Calculated properties

At the PBE+D3(BJ) level, Sn<sub>5</sub>S<sub>3</sub>Se<sub>7</sub> in Cm, No. 8 (applied [010]–[100] shear of +3.6%) shows an average nearest-neighbor distance ⟨d<sub>NN</sub>⟩ of 2.639 Å, a d<sub>min</sub>(Sn–first shell) of 2.582 Å and a longest Sn–X distance (X = first-shell neighbor) of 2.762 Å.
At the PBE+D3(BJ) level, TiAsCl in P3m1, No. 156 (+3% biaxial (0001) strain at constant perpendicular cell length) shows an energy relative to the unstrained structure of 11.66 meV/atom and a mean biaxial stress (tension positive) of 3.423 GPa.
At the DFT (PBEsol) level, γ-Si3N4 in Fd-3m shows a calculated E<sub>g</sub>^dir of 3.325 eV. In the lab, it shows a band gap of 5.05 eV (γ, spinel).
At the DFT (PBE) level, AgBSi in P6<sub>3</sub>/mmc, No. 194 (at p = 7.5 GPa) shows a mean atomic volume of 13 Å³ per atom.